PBEsol run on Sc3ZnO [P63/m], neutral C interstitial, 30-atom cell, from the pure elements finished: formation energy = -0.22 eV
r²SCAN+rVV10 run on TiNi2CuAl2 [Amm2], neutral Cu-on-Ti antisite, 24-atom cell, from the pure elements finished: formation energy = 0.21 eV
r²SCAN+D3(BJ)-ATM run on As₄BrKO₆ [#191], neutral vacancy on the O sublattice (V_O), relative to the pure elements, supercell of 36 atoms (remark: doubtful: it includes the strain energy of another functional's geometry) finished: formation energy = 3.71 eV
r²SCAN+SOC run on Ag6InAl [R-3], neutral In vacancy, 32-atom cell, from the pure elements (remark: doubtful) finished: formation energy = 1.22 eV